| Formula | Case | Theory | Remark | Result |
|---|---|---|---|---|
| C occupying one Si site near the interface between (0001)-oriented 4H-SiC and its Al$_2$O$_3$ overlayer | 3.4 Å into the 4H-SiC from interface 1, the Si face, (0001), of 4H-SiC against Al2O3, at a site bonded to 4 C | TASK | one site in one model; a metastable level in HSE06; the same calculation in HSE06 missed its lab check | Fermi level above the 4H-SiC VBM at which charge states -1 and -2 have equal formation energy 2.85 eV |
| Si dangling bond (backed by three C) with added O near the interface of nitrided SiO2 on the polar faces of 4H-SiC | 0.7 Å into the 4H-SiC from interface 1, the Si face, (0001), of 4H-SiC against nitrided SiO2 | HSE06 hybrid DFT | one site in one model; one charge is only metastable; a lower structure may be missing; the passivant also bonds to other atoms; a nearby site is lower; a lower state of another sort isn't counted; this method missed its lab check | Fermi level above the 4H-SiC VBM at which charge states +1 and 0 have equal formation energy -0.07 eV; Fermi level above the 4H-SiC VBM at which charge states +1 and -1 have equal formation energy -0.19 eV |